First-principles data

cesium rubidium rhenium oxide CsRbRe2O8 (space group I-4) | r²SCAN | cell volume per atom: 20 Å^3/atom
Ba2TaO3N (space group Immm) | HSE06 | cell volume per atom: 16 Å^3/atom
vanadium aluminum hydride V5Al2H3 (space group R-3m) | r²SCAN | cell volume per atom: 10 Å^3/atom
BiTeF (space group R-3m) | rev-vdW-DF2 | cell volume per atom: 27 Å^3/atom
Cd(NO3)Br (space group P1) | r²SCAN+rVV10 | cell volume per atom: 16 Å^3/atom
potassium silver cadmium arsenide KAgCd4As2 (space group R-3m) | PBE | cell volume per atom: 27 Å^3/atom
Bi2I5Cl (space group P1) | r²SCAN+rVV10 | cell volume per atom: 41 Å^3/atom
Hg2Tl intermetallic (space group P6222) | r²SCAN | cell volume per atom: 28 Å^3/atom